Computed values

When As2 Pd1 Pt1 Sr2 in No. 7 is calculated with WC (remark: doubtful: it includes the strain energy of another functional's geometry), the energy of mixing from SrPtAs and SrPdAs in the I41md structure is -1.720 meV/atom.